DFT results

TiNiSi4 (R-3m), neutral Ti-on-Si antisite (7-fold site), 24-atom cell
functional: WC
density of states within about 0.4 eV of the Fermi energy: 0.531 states/eV per atom

Sr2TiVO6 (P4/mmm)
functional: PBE
density of states within about 0.4 eV of the Fermi energy: 0.237 states/eV per atom
spin polarization around the Fermi energy: 66.54 %

Ag
functional: revPBE
density of states within about 0.4 eV of the Fermi energy: 0.278 states/eV per atom

B1 LaAs, Zr_La center, 1 of 27 replaced
functional: PBE
density of states within about 0.4 eV of the Fermi energy: 0.151 states/eV per atom

ordered Zr₀.₄Ti₀.₆N (R-3m)
functional: PW91
density of states within about 0.4 eV of the Fermi energy: 0.386 states/eV per atom

SnCoRu₂ (Fm-3m), Ru_Sn⁰ center, calculated in a cell of 32 atoms
functional: rSCAN
density of states within about 0.4 eV of the Fermi energy: 0.878 states/eV per atom
spin polarization around the Fermi energy: -26.55 %
net spin magnetization integrated over the cell: 27.12 μB
maximum local spin moment: 2.290 μB

Pd₃PtGe₂Si₂ (Pm), Sn_Ge center (site 1 of 2), 12.5% Sn substitution
functional: r2SCAN
density of states within about 0.4 eV of the Fermi energy: 0.265 states/eV per atom

LaYAl4 (F-43m), Zr substituting for La, 1 in 4
functional: LDA
density of states within about 0.4 eV of the Fermi energy: 0.556 states/eV per atom